DFT results

When a neutral Cd vacancy (site 1 of 3) in Pb4Cd3SnSe8 [Pm] (32-atom cell) is calculated with HSE, the computed maximum bandgap in the neighbourhood of the Fermi energy is 0.559 eV and the computed energy of the lowest unoccupied state relative to the highest occupied state is 0.559 eV.
We ran BLYP on a (100)-oriented surface of lithium gold sulfide LiAuS2 [C2/m] (6.7 Å slab) (remark: doubtful: it includes the strain energy of another functional's geometry) and found that its specific surface energy is 0.00 J/m2.